Computed values

* Si at the Σ13 (431)[-111] symmetric tilt grain boundary in fcc Cu, 1.02 solute atoms per nm²: r2SCAN (remark: this method missed its lab check) segregation energy from its most stable site in bulk Cu (negative if bound) (most stable site) -0.36 eV
* platinum interfacial diffusion at the coincidence-lattice interface of Cu(111) against Ta-terminated WC-type TaN(0001), matched at 4:3 surface cells, rotated by 30°, TaN strained by -0.6% and -0.6%: PBEsol (remark: the same calculation in r2SCAN missed its lab check; an idealized interface) segregation energy from its most stable site in bulk Cu (negative if bound) -0.43 eV